Computed values

| Crystal | Case | Functional | Remark | Distance from the sheet's mid-plane [Å] | Bader charge of Au [e] | Hirshfeld moment of Au [μB] | Net spin moment [μB] | Shortest Au-Mo distance [Å] | Deformation energy of the sheet [eV] |
|---|---|---|---|---|---|---|---|---|---|
| one Au atom on free-standing monolayer 1H-MoS2 with two S vacancies, one in each face and as close as they can be, at 2% biaxial tension | at the transition state for passing through | r²SCAN+rVV10 | the top is a crossing of two electronic states | 1.11 | -0.45 | 0.09 | 1 | 2.60 | 3.36 |